DFT results

We ran r2SCAN+SOC on the (0 0 1) Rb2MoO2S2 surface (C2/c) (d_slab = 4.2 Å) and found that its conduction band minimum below the vacuum level is 2.8 eV. When the (110) surface of CaLaAuZn (F-43m) (5.2 Å film) is calculated with DFT-r2SCAN, the workfunction is 2.9 eV.